First-principles data

| Crystal | Space group | Theory | Remark | Result |
|---|---|---|---|---|
| Ag₂Sc₂USe₆ | C2/m, no. 12 | hybrid DFT (HSE06) | - | calculated least direct gap 2.23 eV |
| Rb$_2$MgSe$_2$ | Ibam | r²SCAN+rVV10 | - | distance to the next valence band 0.22 eV |
| Sr3PtIn3Ge2 | P-62m | DFT (r2SCAN) | - | resistivity times mean free path along worst axis 40.5 ×10⁻¹⁶ Ω m² |
| MnAsO4 | Cmmm | r²SCAN+U shifted to the HSE06 gap | - | onset of direct absorption at 1 per μm 3.61 eV; calculated onset above band gap 0.01 eV; onset of direct absorption at 10 per μm 4.60 eV; direct absorption at 589 nm 0.00 per μm; efficiency of an ideal solar cell 0.5 μm thick by direct absorption 0.8 % |
| Ca2Pd4InSb3 | P-4m2 | DFT (r2SCAN) | - | states at Fermi level with spin-orbit coupling 0.47 per eV per atom |
| Ba$_3$Au$_4$Sb$_2$ | C2/m | r²SCAN+rVV10 | - | energy of formation -0.9 eV per atom |
| Ti$_3$Pd$_4$Sn$_2$ | P$\bar{3}$m1 | DFT (r2SCAN) | - | net moment 0.2 μB per atom |
| La$_2$Ir$_3$ZnSb$_4$ | P$\bar{4}$m2 | DFT (r2SCAN) | - | mean Bader basin volume (La) 22.6 Å³; mean Bader basin volume (Ir) 24.5 Å³; mean Bader basin volume (Zn) 15.7 Å³; mean Bader basin volume (Sb) 22.0 Å³ |
| Rh2Zn2Al7 | C2/m | DFT (r2SCAN) | - | plasma frequency 4.19 eV; rms Fermi velocity 6.79 ×10⁵ m/s; resistivity times mean free path 20.0 ×10⁻¹⁶ Ω m²; lowest plasma frequency 3.60 eV; highest plasma frequency 4.56 eV; resistivity times mean free path along best axis 17.4 ×10⁻¹⁶ Ω m² |
| SrCaZn | I4mm | DFT (r2SCAN) | - | absorption of a small sphere in water (400 to 700 nm) 53 μm²/μm³; absorption of a small sphere in water (700 to 1350 nm) 6.6 μm²/μm³ |
| Pd6Au5S | Immm | DFT (r2SCAN) | - | permittivity at 633 nm (ε1) -6.4; permittivity at 633 nm (ε2) 21 |
| Rb$_2$ZnGeSe$_4$ | I$\bar{4}$2m | hybrid DFT (HSE06) | - | calculated band gap 2.7 eV |
| Sc$_2$PtAg | P4/mmm | DFT (r2SCAN) | - | plasma frequency 5.57 eV; rms Fermi velocity 5.80 ×10⁵ m/s; resistivity times mean free path 9.69 ×10⁻¹⁶ Ω m²; lowest plasma frequency 5.44 eV; highest plasma frequency 5.83 eV; resistivity times mean free path along best axis 9.02 ×10⁻¹⁶ Ω m² |
| Ti5Si2Bi | I4/mcm | DFT (r2SCAN) | - | calculated band gap 0.0 eV |
| NdMnO$_4$ | I4$_1$/amd | hybrid DFT (HSE06) | 4f moments left out | sizes of the largest moments within atomic spheres (Mn) 1.54 μB |
| LaBN | Cmcm | DFT (r2SCAN) | - | interband ε2 (0.5 eV) 6.5; interband ε2 (0.75 eV) 4.4; interband ε2 (1 eV) 4.2; interband ε2 (1.25 eV) 3.1; interband ε2 (1.5 eV) 2.9; interband ε2 (2 eV) 5.3 |